First-principles data

At the r2SCAN+rVV10 level, the etch step (*Si)3Si• + SF6(g) → (*Si)3SiF + SF5(g) (the dangling bond taking F from SF6) on H-terminated Si(111) (one H per surface Si atom) (1.15 nm² surface cell) shows a Si-F distance at the transition state (a bond that the reaction forms) of 2.34 Å, a scissile F–S bond length in the transition structure of 1.75 Å and a TS imaginary frequency (lower bound) of 436 cm^-1.

According to ωB97M(2)//PBE0-D3(BJ), the gas-phase reaction Sc(OEt)3 → Sc(OEt)2 + OEt (remark: not checked against measurements) has an enthalpy of bond dissociation at 298 K of 467.4 kJ/mol.

According to CCSD(T)//ωB97X-D3(BJ), the unimolecular decomposition of POF₂(g) to PF₂(g) and O(g) (remark: not checked against measurements) has a D_0 of 5.10 eV.

According to r2SCAN+rVV10 on r2SCAN geometries, an excess Ru atom in non-crystalline In₂O₃ (mean of per-cell minimum-energy sites) (remark: not checked against measurements; a learned potential made the glass; charge or spin leaves the guest in some cells; an electronic state is unsure; a charge between them is left out, as it didn't stay on the guest; inside a band) has a charge-state transition level (4+/0) referenced to the VBM of 1.26 eV.

At the DFT (r2SCAN) level, Mo(Zr) Σ3 (112)/[11̄0] symmetric tilt grain boundary, bcc Mo host with Zr at the boundary (1 solute atom per 0.73 nm²) (remark: not checked against measurements) shows a surface binding energy of the solute relative to a substitutional site in bulk Mo, negative for binding, at the most stable site on either fracture surface of -1.02 eV.

At the r2SCAN (VASP) level, Mo on Al's site at the antiphase boundary on (111) in Al3Sc [Pm-3m] (with a shift of 1/2[1-10]) (remark: not checked against measurements) shows a ΔE_seg (site adjacent to the fault plane, nearest position, negative = segregation favored) of -0.038 eV, an E_seg at the most stable site near the fault, negative for binding of -1.047 eV and a change in the fault energy per 1% of sites (of the Al sites, estimated for a dilute random solution) of -9.6 mJ/m².

At the DFT (r2SCAN) level, the Y adatom on the CrB-type YSi(010) surface with Y termination (most stable termination, unreconstructed) (remark: not checked against measurements; uses lower magnetic states in which it wasn't relaxed; this ideal face wouldn't be stable in equilibrium) shows an effective formation energy at 300 °C relative to the stoichiometric bulk crystal of 2.43 eV.

At the r2SCAN on r2SCAN+rVV10 geometries level, the reaction Si-F + HBr → Si-Br + HF of one molecule with one Si-F bond in fluorinated silica glass (SiOF) at 7 at.% F (simulated as Si₃₆F₈O₆₈) (at the bond giving the lowest saddle point located) (remark: barely checked against measurements; the glass is a bond-switching model; probably about 0.2 eV too low, to judge by coupled cluster on molecules) shows a transition-state energy above the molecule's lowest state beside the bond of 1.85 eV.